First-principles data

Formula, Space group, Functional, Band gap used in the calculation (HSE06 with spin-orbit coupling) [eV]
Se5 Te1, "C2, no. 5", r2SCAN's bands fitted to HSE06's (with spin-orbit coupling), 1.28
ordered Mg₀.₂Cd₀.₈Se, "I-4, no. 82", r2SCAN's bands fitted to HSE06's (with spin-orbit coupling), 1.81